La3Ni4P4 [Immm, No. 71] / r2SCAN meta-GGA (remark: metallic, and in good metals electrons carry most of the heat) / bulk over shear modulus 1.70 / longitudinal sound speed 5.62 km/s / transverse sound speed 3.22 km/s / mean sound speed 3.58 km/s / Debye temperature 412 K / minimum lattice thermal conductivity 1.0 W/(m K)
In4Mo [Im-3m, No. 229] / r2SCAN meta-GGA (remark: metallic, and in good metals electrons carry most of the heat) / bulk over shear modulus 1.48 / longitudinal sound speed 4.54 km/s / transverse sound speed 2.71 km/s / mean sound speed 3.00 km/s / Debye temperature 302 K / minimum lattice thermal conductivity 0.64 W/(m K)
HoCoC [P42/mmc] / r2SCAN meta-GGA (remark: metallic, and in good metals electrons carry most of the heat) / bulk over shear modulus 2.04 / longitudinal sound speed 5.16 km/s / transverse sound speed 2.81 km/s / mean sound speed 3.13 km/s / Debye temperature 379 K / minimum lattice thermal conductivity 0.99 W/(m K)
CoNi2V [Amm2, No. 38] / r2SCAN meta-GGA (remark: metallic, and in good metals electrons carry most of the heat) / bulk over shear modulus 2.11 / longitudinal sound speed 6.44 km/s / transverse sound speed 3.47 km/s / mean sound speed 3.87 km/s / Debye temperature 520 K / minimum lattice thermal conductivity 1.5 W/(m K)
CuDySn [P6_3/mmc, No. 194] / r2SCAN meta-GGA (remark: metallic, and in good metals electrons carry most of the heat) / bulk over shear modulus 1.64 / longitudinal sound speed 4.11 km/s / transverse sound speed 2.39 km/s / mean sound speed 2.65 km/s / Debye temperature 283 K / minimum lattice thermal conductivity 0.64 W/(m K)
In3Pd2Zr3 [P-62m, No. 189] / r2SCAN meta-GGA (remark: metallic, and in good metals electrons carry most of the heat) / bulk over shear modulus 2.56 / longitudinal sound speed 4.60 km/s / transverse sound speed 2.33 km/s / mean sound speed 2.61 km/s / Debye temperature 285 K / minimum lattice thermal conductivity 0.69 W/(m K)
SrNb2O6 [P-31m] / r2SCAN meta-GGA / bulk over shear modulus 2.36 / longitudinal sound speed 5.82 km/s / transverse sound speed 3.03 km/s / mean sound speed 3.39 km/s / Debye temperature 415 K / minimum lattice thermal conductivity 1.1 W/(m K)
Rh5Sr8 [Pm-3m, No. 221] / r2SCAN meta-GGA (remark: metallic, and in good metals electrons carry most of the heat) / bulk over shear modulus 2.71 / longitudinal sound speed 3.27 km/s / transverse sound speed 1.62 km/s / mean sound speed 1.82 km/s / Debye temperature 176 K / minimum lattice thermal conductivity 0.38 W/(m K)
AsGaO6Sn [P-31c, No. 163] / r2SCAN meta-GGA / bulk over shear modulus 1.82 / longitudinal sound speed 7.69 km/s / transverse sound speed 4.33 km/s / mean sound speed 4.82 km/s / Debye temperature 662 K / minimum lattice thermal conductivity 1.9 W/(m K)
stannite-type Cu2HgSnTe4 / r²SCAN+rVV10 / bulk over shear modulus 2.56 / longitudinal sound speed 3.44 km/s / transverse sound speed 1.74 km/s / mean sound speed 1.95 km/s / Debye temperature 188 K / minimum lattice thermal conductivity 0.40 W/(m K)
Ca2FeGe3Ir4 [P-4m2, No. 115] / r2SCAN meta-GGA (remark: metallic, and in good metals electrons carry most of the heat) / bulk over shear modulus 2.73 / longitudinal sound speed 4.60 km/s / transverse sound speed 2.28 km/s / mean sound speed 2.56 km/s / Debye temperature 293 K / minimum lattice thermal conductivity 0.75 W/(m K)
Ba2InO6Te [Fm-3m, No. 225] / r2SCAN meta-GGA (remark: metallic, and in good metals electrons carry most of the heat) / bulk over shear modulus 1.77 / longitudinal sound speed 5.93 km/s / transverse sound speed 3.36 km/s / mean sound speed 3.74 km/s / Debye temperature 453 K / minimum lattice thermal conductivity 1.2 W/(m K)
Sb2SeSn4Te [Fmm2, No. 42] / r²SCAN+rVV10 (remark: metallic, and in good metals electrons carry most of the heat) / bulk over shear modulus 2.67 / longitudinal sound speed 3.30 km/s / transverse sound speed 1.65 km/s / mean sound speed 1.85 km/s / Debye temperature 179 K / minimum lattice thermal conductivity 0.39 W/(m K)
ZrPdAu2 [Pmmn] / r2SCAN meta-GGA (remark: metallic, and in good metals electrons carry most of the heat) / bulk over shear modulus 3.35 / longitudinal sound speed 4.05 km/s / transverse sound speed 1.87 km/s / mean sound speed 2.11 km/s / Debye temperature 242 K / minimum lattice thermal conductivity 0.64 W/(m K)
Bi2CLa6N [Fm-3m, No. 225] / r²SCAN+rVV10 (remark: metallic, and in good metals electrons carry most of the heat) / bulk over shear modulus 1.78 / longitudinal sound speed 4.03 km/s / transverse sound speed 2.28 km/s / mean sound speed 2.54 km/s / Debye temperature 251 K / minimum lattice thermal conductivity 0.53 W/(m K)
perovskite CdVO3 [Pnma] / r²SCAN+U / bulk over shear modulus 2.14 / longitudinal sound speed 7.02 km/s / transverse sound speed 3.77 km/s / mean sound speed 4.21 km/s / Debye temperature 569 K / minimum lattice thermal conductivity 1.7 W/(m K)
Zr5AuIn4 [P4/mmm] / r2SCAN meta-GGA (remark: metallic, and in good metals electrons carry most of the heat) / bulk over shear modulus 1.97 / longitudinal sound speed 4.54 km/s / transverse sound speed 2.50 km/s / mean sound speed 2.78 km/s / Debye temperature 298 K / minimum lattice thermal conductivity 0.69 W/(m K)
MoNb6 [C2/m, No. 12] / r2SCAN meta-GGA (remark: metallic, and in good metals electrons carry most of the heat) / bulk over shear modulus 6.62 / longitudinal sound speed 5.03 km/s / transverse sound speed 1.78 km/s / mean sound speed 2.03 km/s / Debye temperature 232 K / minimum lattice thermal conductivity 0.71 W/(m K)
Nb2WO6 [P42/mnm] / r²SCAN+U / bulk over shear modulus 2.77 / longitudinal sound speed 7.05 km/s / transverse sound speed 3.48 km/s / mean sound speed 3.91 km/s / Debye temperature 510 K / minimum lattice thermal conductivity 1.5 W/(m K)
AlRu4Sc3 [Pmmm, No. 47] / r2SCAN meta-GGA (remark: metallic, and in good metals electrons carry most of the heat) / bulk over shear modulus 2.39 / longitudinal sound speed 5.80 km/s / transverse sound speed 3.01 km/s / mean sound speed 3.36 km/s / Debye temperature 402 K / minimum lattice thermal conductivity 1.1 W/(m K)
Ca4O6Rh [R-3c, No. 167] / r2SCAN meta-GGA / bulk over shear modulus 2.30 / longitudinal sound speed 6.66 km/s / transverse sound speed 3.49 km/s / mean sound speed 3.91 km/s / Debye temperature 500 K / minimum lattice thermal conductivity 1.4 W/(m K)
C16H6CoN10 [P2_1/c, No. 14] / r²SCAN+rVV10 / bulk over shear modulus 1.90 / longitudinal sound speed 4.18 km/s / transverse sound speed 2.32 km/s / mean sound speed 2.59 km/s / Debye temperature 333 K / minimum lattice thermal conductivity 0.92 W/(m K)
Ti(IO3)4 (titanium(IV) iodate) [P-1, No. 2] / r2SCAN meta-GGA / bulk over shear modulus 1.79 / longitudinal sound speed 3.17 km/s / transverse sound speed 1.79 km/s / mean sound speed 1.99 km/s / Debye temperature 239 K / minimum lattice thermal conductivity 0.61 W/(m K)
BiSb2Sc4Te [P2/m, No. 10] / r²SCAN+rVV10 (remark: metallic, and in good metals electrons carry most of the heat) / bulk over shear modulus 1.66 / longitudinal sound speed 4.53 km/s / transverse sound speed 2.62 km/s / mean sound speed 2.91 km/s / Debye temperature 294 K / minimum lattice thermal conductivity 0.63 W/(m K)
AlBa2O6Sb [Fm-3m, No. 225] / r2SCAN meta-GGA / bulk over shear modulus 1.61 / longitudinal sound speed 6.67 km/s / transverse sound speed 3.89 km/s / mean sound speed 4.31 km/s / Debye temperature 551 K / minimum lattice thermal conductivity 1.5 W/(m K)
FeNa4O3 [Cc, No. 9] / r²SCAN+U / bulk over shear modulus 2.21 / longitudinal sound speed 5.45 km/s / transverse sound speed 2.90 km/s / mean sound speed 3.24 km/s / Debye temperature 393 K / minimum lattice thermal conductivity 1.0 W/(m K)
As2C2NbV3 [P3m1, No. 156] / r2SCAN meta-GGA (remark: metallic, and in good metals electrons carry most of the heat) / bulk over shear modulus 1.67 / longitudinal sound speed 7.41 km/s / transverse sound speed 4.27 km/s / mean sound speed 4.74 km/s / Debye temperature 609 K / minimum lattice thermal conductivity 1.7 W/(m K)
Ir4RuW5 [P4/mmm, No. 123] / r2SCAN meta-GGA (remark: metallic, and in good metals electrons carry most of the heat) / bulk over shear modulus 1.83 / longitudinal sound speed 5.53 km/s / transverse sound speed 3.11 km/s / mean sound speed 3.46 km/s / Debye temperature 419 K / minimum lattice thermal conductivity 1.1 W/(m K)
MgPd2Si2 [Fmmm, No. 69] / r2SCAN meta-GGA (remark: metallic, and in good metals electrons carry most of the heat) / bulk over shear modulus 5.67 / longitudinal sound speed 5.07 km/s / transverse sound speed 1.92 km/s / mean sound speed 2.17 km/s / Debye temperature 255 K / minimum lattice thermal conductivity 0.77 W/(m K)
Mn2P2Zr [I4/mmm, No. 139] / r2SCAN meta-GGA (remark: metallic, and in good metals electrons carry most of the heat) / bulk over shear modulus 1.67 / longitudinal sound speed 6.16 km/s / transverse sound speed 3.56 km/s / mean sound speed 3.95 km/s / Debye temperature 492 K / minimum lattice thermal conductivity 1.3 W/(m K)
Ce4Rh4Si3 [C2/c, No. 15] / r2SCAN meta-GGA (remark: metallic, and in good metals electrons carry most of the heat) / bulk over shear modulus 2.50 / longitudinal sound speed 4.08 km/s / transverse sound speed 2.09 km/s / mean sound speed 2.34 km/s / Debye temperature 257 K / minimum lattice thermal conductivity 0.63 W/(m K)
Ba4Bi2O9 [P-1, No. 2] / r2SCAN meta-GGA / bulk over shear modulus 2.72 / longitudinal sound speed 3.90 km/s / transverse sound speed 1.94 km/s / mean sound speed 2.18 km/s / Debye temperature 249 K / minimum lattice thermal conductivity 0.64 W/(m K)